Computed values

Task: estimate the DFT (PBEsol) result for the (001) surface of rock-salt LuBi in Fm-3m (12.4 Å film) (remark: doubtful: it includes the strain energy of another functional's geometry).
Answer: surface energy γ 0.59 J/m2

Q: What does SevenNet-0 (machine-learned potential) give for the (100) surface of WTi5C6 in C2/m (12.8 Å film)?
A: The surface energy γ is 1.93 J/m2.